Computed values

Calculations on Mg2Sn(110) (Fm-3m) on CaF2(110) (Fm-3m) with r2SCAN+rVV10 with HSE06 band edges yield a valence-band offset (Mg2Sn minus CaF2) of 8.06 eV and a conduction-band offset (Mg2Sn minus CaF2) of -1.39 eV.

With r2SCAN+rVV10, we obtain for LaSe(100) (Fm-3m)/Ba2PbO4(001) (I4/mmm) (remark: this method failed a lab check: work of separation) a work of separation of 2.39 J/m^2.

Calculations on Pm-3m LaAlO3(110) on F-43m ZnS(110) with r2SCAN+rVV10 with HSE06 band edges yield a valence-band offset (LaAlO3 minus ZnS) of -2.05 eV and a conduction-band offset (LaAlO3 minus ZnS) of -0.587 eV.

Calculations on Pm-3m ScPd3(100) on Pnma CaSnO3(010) with r2SCAN+rVV10 with HSE06 band edges (remark: this method failed a lab check: a barrier's change between two metals on one substrate) yield an n-type barrier height of 0.545 eV and a p-type barrier height of 3.66 eV.

Calculations on Bi2Te3(0001) (R-3m)/KCl(100) (Fm-3m) with r2SCAN+rVV10 yield a work of separation of 0.184 J/m^2, a shortest film–substrate distance of 3.65 Å and an interface dipole Δ of 0.292 eV.

Calculations on the MoSi2N4/PbI2 vdW heterojunction with r2SCAN+rVV10 with HSE06 band edges yield a conduction-band offset (MoSi2N4 minus PbI2) of 0.673 eV.

Calculations on the InGaAs2(110)–Pt2Si interface with DFT-r2SCAN yield an interfacial energy γ of 0.714 J/m^2.

Calculations on Cr(110) bonded to orthorhombic perovskite-type LaScO3(001) with r2SCAN+rVV10 yield a film–substrate separation of 1.47 Å.

With r2SCAN+rVV10, we obtain for PrHg(100) (Pm-3m)/LiF(100) (Fm-3m) (remark: this method failed a lab check: work of separation) a work of separation of 0.309 J/m^2.

Calculations on P63/mmc Ti(0001) on Fm-3m SrO(100) with r2SCAN+rVV10 (remark: this method failed a lab check: work of separation) yield a work of separation of 1.43 J/m^2.

Calculations on PdSi(111) (Pnma) deposited on BAsO4(100) (I-4) with r2SCAN+rVV10 with HSE06 band edges (remark: this method failed a lab check: a barrier's change between two metals on one substrate) yield an n-type barrier height of 1.33 eV and a p-type barrier height of 5.42 eV.

Calculations on PrMg(110) (Pm-3m)/WC(10-10) (P-6m2) with r2SCAN+rVV10 yield a work of separation of 3.41 J/m^2, a shortest film–substrate distance of 2.33 Å and a work function of PrMg minus that of WC of -1.98 eV.

Calculations on TaO2(100) (P4_2/mnm)/RuGa2(010) (Fddd) with r2SCAN+rVV10 (remark: this method failed a lab check: work of separation) yield a work of separation of 1.45 J/m^2.

Calculations on ZnS0.9375Se0.0625/Zn0.5Mg0.5S on Zn0.875Cd0.125S(001) with HSE06+SOC yield a conduction-band offset (Zn0.5Mg0.5S minus ZnS0.9375Se0.0625) of 0.146 eV, a valence-band offset (ZnS0.9375Se0.0625 minus Zn0.5Mg0.5S) of 0.522 eV, a computed band gap of ZnS0.9375Se0.0625 of 3.22 eV and a computed band gap of Zn0.5Mg0.5S of 3.89 eV.

Calculations on Fm-3m Rh(111) on P63mc CdS(10-10) with r2SCAN+rVV10 yield a shortest film–substrate distance of 2.32 Å and an interface dipole Δ of 0.327 eV.

With DFT-HSE06, we obtain for AlGeTe3 in R-3 a computed bandgap of 1.70 eV.